First-principles data

Compound	Space group	Case	Theory	net magnetization [Bohr magnetons per atom]	experiment
TmMg3	Pm-3m	-	DFT-LDA	0.30	-
Ni2Cu3	Immm	-1% biaxial strain in the (100) plane	AM05	0.02	-
Sr2HfIrO6	C2/m	at 10 GPa	vdW-DF-cx	0.04	-
W2VSe4Te2	P3m1	-	HSE06+D3(BJ)	0.11	-
SrMg2NiF8	P2/m	spins parallel	HSE06 hybrid DFT	0.17	-
O	P4_2/mnm	at 6 GPa	SOGGA	1.00	-
Co2PtCu8	C2/m	-	DFT (PBEsol)	0.28	-
tetragonal rutile VO2	-	+2.4% uniaxial strain along [110]	DFT (PBEsol)	0.32	-
TiCoGe	P-62m	at 5 GPa	r2SCAN meta-GGA	0.17	-
La2CoPtC	P4/mmm	on the lattice of La2CoAuC	HSE06 hybrid DFT	0.27	-
CoPd3	P4/nmm	-	HISS	0.76	CoPd3 (phase not stated): saturation moment per atom = 0.84 μB
Co2AgAl3	P3m1	-	v2-sregTM	0.55	-